Simulation summary

Ga2Se5 [C2/m] by optB86b-vdW => volume 24.9 Å^3/atom